DFT results

MgRh$_{2}$Cu (space group No. 123) by r2SCAN -> reflectivity for light of wavelength 450 nm 56 %, reflectivity for light of wavelength 550 nm 55 %, reflectivity for light of wavelength 633 nm 61 %, reflectivity for light of wavelength 650 nm 63 %
SrRh$_{2}$B$_{2}$ (space group No. 70) by r2SCAN -> reflectivity for light of wavelength 450 nm 47 %, reflectivity for light of wavelength 550 nm 50 %, reflectivity for light of wavelength 633 nm 46 %, reflectivity for light of wavelength 650 nm 45 %
Ta7Mo (space group Pmmm) by r2SCAN -> reflectivity for light of wavelength 450 nm 47 %, reflectivity for light of wavelength 550 nm 44 %, reflectivity for light of wavelength 633 nm 49 %, reflectivity for light of wavelength 650 nm 52 %
Ba2Ga7Si (space group P-4m2) by r2SCAN -> reflectivity for light of wavelength 450 nm 62 %, reflectivity for light of wavelength 550 nm 59 %, reflectivity for light of wavelength 633 nm 59 %, reflectivity for light of wavelength 650 nm 59 %
Pd$_{7}$As (space group No. 225) by r2SCAN -> reflectivity for light of wavelength 450 nm 63 %, reflectivity for light of wavelength 550 nm 67 %, reflectivity for light of wavelength 633 nm 67 %, reflectivity for light of wavelength 650 nm 68 %
Ti$_{3}$Ni$_{2}$Cu$_{3}$ (space group No. 189) by r2SCAN -> reflectivity for light of wavelength 450 nm 55 %, reflectivity for light of wavelength 550 nm 52 %, reflectivity for light of wavelength 633 nm 56 %, reflectivity for light of wavelength 650 nm 56 %
YAsS (space group No. 129) by r2SCAN -> reflectivity for light of wavelength 450 nm 25 %, reflectivity for light of wavelength 550 nm 45 %, reflectivity for light of wavelength 633 nm 59 %, reflectivity for light of wavelength 650 nm 60 %
Sc2Pt2In3Ge (space group Cm) by r2SCAN -> reflectivity for light of wavelength 450 nm 51 %, reflectivity for light of wavelength 550 nm 53 %, reflectivity for light of wavelength 633 nm 55 %, reflectivity for light of wavelength 650 nm 55 %
MnCo3 (space group Fm-3m) by r2SCAN -> reflectivity for light of wavelength 450 nm 58 %, reflectivity for light of wavelength 550 nm 62 %, reflectivity for light of wavelength 633 nm 69 %, reflectivity for light of wavelength 650 nm 69 %
BaSrCa$_{4}$ (space group No. 216) by r2SCAN -> reflectivity for light of wavelength 450 nm 68 %, reflectivity for light of wavelength 550 nm 73 %, reflectivity for light of wavelength 633 nm 71 %, reflectivity for light of wavelength 650 nm 70 %
CuAs (space group No. 194) by r2SCAN -> reflectivity for light of wavelength 450 nm 78 %, reflectivity for light of wavelength 550 nm 79 %, reflectivity for light of wavelength 633 nm 81 %, reflectivity for light of wavelength 650 nm 81 %
Ba2CaTe2 (space group P4/mbm) by r2SCAN+rVV10 -> reflectivity for light of wavelength 450 nm 20 %, reflectivity for light of wavelength 550 nm 17 %, reflectivity for light of wavelength 633 nm 25 %, reflectivity for light of wavelength 650 nm 26 %
CePt$_{2}$ (space group No. 227) by r2SCAN -> reflectivity for light of wavelength 450 nm 58 %, reflectivity for light of wavelength 550 nm 53 %, reflectivity for light of wavelength 633 nm 59 %, reflectivity for light of wavelength 650 nm 60 %
CrMnFeSi (space group No. 216) by r2SCAN -> reflectivity for light of wavelength 450 nm 63 %, reflectivity for light of wavelength 550 nm 57 %, reflectivity for light of wavelength 633 nm 57 %, reflectivity for light of wavelength 650 nm 56 %
Ca$_{2}$InSnN (space group No. 123) by r2SCAN -> reflectivity for light of wavelength 450 nm 52 %, reflectivity for light of wavelength 550 nm 59 %, reflectivity for light of wavelength 633 nm 56 %, reflectivity for light of wavelength 650 nm 56 %
Gd$_{3}$CoNi (space group No. 12) by r2SCAN -> reflectivity for light of wavelength 450 nm 50 %, reflectivity for light of wavelength 550 nm 53 %, reflectivity for light of wavelength 633 nm 54 %, reflectivity for light of wavelength 650 nm 54 %
Ta2Si (space group Pnma) by r2SCAN -> reflectivity for light of wavelength 450 nm 50 %, reflectivity for light of wavelength 550 nm 53 %, reflectivity for light of wavelength 633 nm 54 %, reflectivity for light of wavelength 650 nm 54 %
ordered Ta$_{1.5}$Nb$_{0.5}$Co (space group No. 42) by r2SCAN -> reflectivity for light of wavelength 450 nm 56 %, reflectivity for light of wavelength 550 nm 59 %, reflectivity for light of wavelength 633 nm 61 %, reflectivity for light of wavelength 650 nm 61 %
NbTeSe (space group No. 160) by r2SCAN+rVV10 -> reflectivity for light of wavelength 450 nm 37 %, reflectivity for light of wavelength 550 nm 35 %, reflectivity for light of wavelength 633 nm 36 %, reflectivity for light of wavelength 650 nm 35 %
Sr$_{2}$GaTiO$_{6}$ (space group No. 225) by r2SCAN -> reflectivity for light of wavelength 450 nm 11 %, reflectivity for light of wavelength 550 nm 7 %, reflectivity for light of wavelength 633 nm 5 %, reflectivity for light of wavelength 650 nm 5 %
SrMg$_{10}$Ag$_{2}$ (space group No. 69) by r2SCAN -> reflectivity for light of wavelength 450 nm 79 %, reflectivity for light of wavelength 550 nm 79 %, reflectivity for light of wavelength 633 nm 79 %, reflectivity for light of wavelength 650 nm 79 %
Sc2VCo3 (space group R-3m) by r2SCAN -> reflectivity for light of wavelength 450 nm 61 %, reflectivity for light of wavelength 550 nm 58 %, reflectivity for light of wavelength 633 nm 56 %, reflectivity for light of wavelength 650 nm 56 %
Sm$_{2}$Mn$_{3}$Cu$_{9}$P$_{7}$ (space group No. 174) by r2SCAN -> reflectivity for light of wavelength 450 nm 47 %, reflectivity for light of wavelength 550 nm 50 %, reflectivity for light of wavelength 633 nm 50 %, reflectivity for light of wavelength 650 nm 50 %
Ta$_{2}$AuAl (space group No. 47) by r2SCAN -> reflectivity for light of wavelength 450 nm 52 %, reflectivity for light of wavelength 550 nm 50 %, reflectivity for light of wavelength 633 nm 54 %, reflectivity for light of wavelength 650 nm 54 %